First-principles data

formula	symmetry	method	E<sub>form</sub> [eV per atom]
Mo<sub>3</sub>NZn<sub>2</sub>	P4<sub>1</sub>32	HSE06	-0.13
In8SbAs7	F-43m	r2SCAN	-0.36